Calculated properties

H-covered 4H-SiC(11-20), neutral O atom on C's site, 1.07 nm² cell; r2SCAN+rVV10 (remark: this method missed its lab check; includes a rearrangement of the surface; the dopant has lost some of that site's bonds); segregation energy from the fifth atomic layer to the fourth atomic layer (negative if favourable) 0.10 eV